Calculations on Cr on the Cu site (site 1 of 2) in kesterite Cu₂ZnSnSe₄ (substituted fraction x = 1/8) with hybrid DFT (HSE06) yield a theoretical widest gap near the Fermi level of 0.251 eV, a theoretical gap between filled and empty levels of 0.161 eV, a net spin moment of the cell of 5 μB and a largest spin moment on one atom of 4.057 μB. As measured, undoped Cu2ZnSnSe4 (I-4) has a band gap of 1.0 eV (direct).
Calculations on Y₃PtIn₅ (P6̄2m) with DFT (PBEsol) yield an elastic constant C33 of 128.4 GPa, an elastic constant C44 of 65.94 GPa, a Poisson's ratio (Hill average) of 0.244, a longitudinal speed of sound in a polycrystal of 4.244 km/s, a transverse speed of sound in a polycrystal of 2.468 km/s and an elastic Debye temperature of 285.4 K.
With r2SCAN+rVV10, we obtain for Ti2AlN (P63/mmc) a density of states within about 0.4 eV of the Fermi level of 0.429 states/eV per atom.
With DFT (r2SCAN), we obtain for the (100) surface of Ir8Co (I4/mmm) (4.0 Å film) a density of states within about 0.2 eV of the Fermi level of 0.871 states/eV per atom, a spin polarisation near the Fermi level of 0.61 % and a largest spin moment on one atom of 2.098 μB.
With HSE12, we obtain for the (100) surface of Ni2InTe (Pbcm) (7.9 Å film) (remark: doubtful: it includes the strain energy of another functional's geometry) a surface energy of 1.3 J/m2.
With hybrid DFT (HSE06), we obtain for the (110) surface of ZrTa2NbN4 (P4mm) (11.0 Å film) a theoretical band gap of 0.0 eV.
Calculations on a (100)-oriented La₂SbTe₃ surface (P4/nmm) (11.1 Å slab) with DFT (LDA) yield a work function of 4.9 eV.
With r2SCAN+rVV10, we obtain for a neutral native Fr interstitial in FrK₂NbO₄ (I4̄2m) (32-atom simulation cell, with respect to the elemental phases) a defect formation energy of 3.3 eV.
Calculations on Y₂CdZnAs₂O₂ (P4̄m2) with M06-HF yield a theoretical band gap of 5.9 eV.
Calculations on La₄Co₂PdAuC₂ (I4/mmm) with hybrid DFT (HSE06) yield a bulk modulus of 101 GPa.
With DFT (PBEsol), we obtain for Ba on the La site in orthorhombic perovskite LaGaO₃ (substituted fraction x = 1/8) (remark: doubtful: the moment doesn't fit the electron count, so bands are partly filled on this k-mesh) a net spin moment of the cell of 0.725 μB and a largest spin moment on one atom of 0.067 μB.
With DFT (r2SCAN), we obtain for W on the Ti site in MAX-phase Ti₂GaC (substituted fraction x = 1/16) a density of states within about 0.4 eV of the Fermi level of 0.351 states/eV per atom.
Calculations on a (112̄0)-oriented InAlTe₂ surface (R3m) (10.1 Å slab) with BEEF-vdW yield an electron affinity of 4.5 eV.
With DFT (r2SCAN), we obtain for W on the Ta site in A15 Ta₃Sn (substituted fraction x = 1/24) a lattice constant a of 5.284 Å, a mean distance from the doped site to its 14 nearest neighbours of 3.058 Å and a change in volume per atom of -0.485 %.
Calculations on a sheet of WMoS₃Se with DFT (r2SCAN) yield a lattice constant a of 3.214 Å, a lattice constant b of 5.566 Å and a height between the outermost atoms of 3.265 Å.
With PBEsol+DMFT, we obtain for orthorhombic CaVO₃ a largest lasting moment of a d shell in the paramagnet of 0.429 μB, a largest instantaneous moment of a d shell of 1.573 μB and a mass enhancement of the quasiparticles of 1.692.